Q: What does r2SCAN give for Li2H2Te (Immm)?
A: The me* along a is 0.20 m_e, the electron effective mass along b is 0.53 m_e and the conduction-band effective mass along c is 0.86 m_e.

Task: estimate the r2SCAN+U result for TbNiSO7H3 (P212121).
Answer: me* along a 37 m_e and electron effective mass along b 46 m_e

Task: estimate the r2SCAN+rVV10 result for silver cyanide (R3m).
Answer: mn* parallel to the (001) plane 1.0 m_e and conduction-band effective mass along c 0.37 m_e

Q: What does r2SCAN+rVV10 give for InLiRbBr3 (P21/m)?
A: The effective mass of electrons normal to the (100) plane is 0.80 m_e, the electron effective mass along b is 1.1 m_e and the conduction-band effective mass along c is 4.4 m_e.

Q: What does r2SCAN+rVV10 give for AgYCaTeSe2 (Cmcm)?
A: The me* along a is 0.36 m_e, the conduction-band effective mass along c is 1.4 m_e and the electron effective mass along b is 2.6 m_e.

Q: What does r2SCAN+rVV10 give for Cs6OS2 (P21/c)?
A: The electron mass 6° off the a-axis is 0.50 m_e and the me* perpendicular to that axis is 0.46 m_e.

Task: estimate the r2SCAN result for HfGd2O5 (Cmcm).
Answer: conduction-band effective mass along c 0.54 m_e, electron effective mass along b 0.63 m_e and me* along a 0.67 m_e

Q: What does r2SCAN+rVV10 give for In2Tl2TeSe3 (Fmm2)?
A: The conduction-band effective mass along c is 0.43 m_e, the electron effective mass along b is 0.47 m_e and the me* along a is 0.52 m_e.

Task: estimate the r2SCAN result for arsenopyrite-type FeAsTe.
Answer: electron effective mass me* at 5° from c 1.2 m_e, electron effective mass along b 2.3 m_e and effective electron mass at 5° to the a* axis 2.6 m_e

Task: estimate the r2SCAN+U+rVV10 result for CsTmMnCl6 (P312).
Answer: mn* parallel to the (001) plane 4.4 m_e and conduction-band effective mass along c 22 m_e

Q: What does r2SCAN+U give for NiSbP2O8 (P21/m)?
A: The electron effective mass along b is 0.56 m_e, the electron effective mass at 8° from the normal to the ab plane is 8.5 m_e and the electron mass 8° off the a-axis is 16 m_e.

Task: estimate the r2SCAN+U result for AcCeK2O4 (P2/m).
Answer: conduction-band effective mass at 6° from [101] 0.55 m_e, electron effective mass along b 0.67 m_e and conduction-band effective mass at 7° from [10−1] 0.78 m_e

Q: What does r2SCAN+rVV10 give for Ba3ThSe7 (Imm2)?
A: The me* along a is 0.16 m_e and the conduction-band effective mass along c is 0.96 m_e.

Q: What does r2SCAN+rVV10 give for C26H32Cl2N4NiO2 (P-1)?
A: The effective electron mass at 26° to the a* axis is 14 m_e and the conduction-band effective mass at 2° from [1−10] is 32 m_e.

Task: estimate the r2SCAN+U result for VSe2O6 (P4cc).
Answer: mn* parallel to the (001) plane 38 m_e and conduction-band effective mass along c 2.4 m_e

Task: estimate the r2SCAN result for Na5PS4F2 (Amm2).
Answer: me* along a 0.57 m_e, electron effective mass along b 1.2 m_e and conduction-band effective mass along c 4.7 m_e

Q: What does r2SCAN give for calcium carbide (C2/m)?
A: The electron effective mass at 2° from the normal to the ab plane is 0.33 m_e, the electron effective mass along b is 0.37 m_e and the electron mass 2° off the a-axis is 1.2 m_e.

Task: estimate the r2SCAN result for Pt2ZnK2O6 (C2/m).
Answer: conduction-band effective mass at 18° from [10−1] 1.3 m_e, electron effective mass along b 1.5 m_e and conduction-band effective mass at 9° from [101] 6.2 m_e

Task: estimate the r2SCAN+rVV10 result for Ba3Se2S (Immm).
Answer: electron effective mass along b 0.41 m_e, me* along a 0.44 m_e and conduction-band effective mass along c 0.44 m_e

Task: estimate the r2SCAN+U+rVV10 result for Sn2TiInCl8 (P-1).
Answer: conduction-band effective mass at 21° from [101] 1.7 m_e, conduction-band effective mass at 21° from [1−1−1] 2.1 m_e and conduction-band effective mass at 7° from [110] 17 m_e

Task: estimate the r2SCAN result for scheelite-type Mo2LaNaO8 (I-4).
Answer: mn* parallel to the (001) plane 2.1 m_e and conduction-band effective mass along c 25 m_e

Q: What does r2SCAN give for ZrCrAgS4 (Cm)?
A: The electron effective mass along b is 0.31 m_e, the effective electron mass at 13° to the a* axis is 3.0 m_e and the electron effective mass me* at 13° from c is 7.4 m_e.

Task: estimate the r2SCAN+U+rVV10 result for MnRb4Br6 (R-3c).
Answer: mn* parallel to the (001) plane 0.40 m_e and conduction-band effective mass along c 0.37 m_e

Q: What does r2SCAN+rVV10 give for C12H6N2O2S2 (P21/c)?
A: The electron effective mass along b is 1.0 m_e and the conduction-band effective mass at 29° from [101] is 19 m_e.